We ran HSE06 on a Si vacancy with added 3 H near the interface of HfO2/SiO2 on Si(001) (3.0 Å into the Si from interface 1, the upper (001) face of Si against SiO2) (remark: one site in one model; a nearby site is lower; a lower state of another sort isn't counted; not checked against measurements) and found that its passivation energy relative to H2 molecules (negative if exothermic) with the Fermi level at Si midgap is -2.48 eV. When a Zn vacancy with added H near the interface of amorphous Al2O3 on ZnO(11-20) (2.3 Å from interface 1 on the ZnO side) is calculated with HSE06 (remark: one site in one model; not checked against measurements), the passivation reaction energy E_r (products minus reactants) using H2 molecules as the reference, with the Fermi level halfway between the ZnO band edges is -2.92 eV.